crystal; symmetry; theory; result
Pd6AuIn; #12; DFT-r2SCAN; "real dielectric function ε1(633 nm) -9.8; imaginary part of the dielectric function at 633 nm 18"
Ba6Sr2RhAu; #225; DFT-r2SCAN; "real dielectric function ε1(633 nm) -5.2; imaginary part of the dielectric function at 633 nm 8.7"
CuPd4Se8; #216; DFT-r2SCAN; "average Bader volume of Cu 15.8 Å^3; average Bader volume of Pd 15.5 Å^3; average Bader volume of Se 25.6 Å^3"
yttrium monoxide (YO); #164; r2SCAN+rVV10; "shear modulus μ 38.2 GPa; Young's modulus of elasticity 99.5 GPa; Poisson's ratio ν 0.30; ρ_calc 4.65 g/cm3; B 78.0 GPa; universal elastic anisotropy index 1.0"
Pd7ZnSb2Te2; #139; DFT-r2SCAN; "interband imaginary permittivity ε″ at 3 eV 9.7; interband imaginary permittivity ε″ at 5 eV 4.4"
SrCa2Ag2Sn2; #166; DFT-r2SCAN; "first-neighbor distance r(Ag–Sn) 2.85 Å; first-neighbor distance r(Ca–Sn) 3.15 Å; first-neighbor distance r(Sr–Ag) 3.58 Å"
La2TaON3; #71; DFT-r2SCAN; mean atomic volume 14.8 Å³ per atom
Rb2Na(CO3)2; #166; DFT-HSE06; calculated single-spin-channel band gap 7.23 eV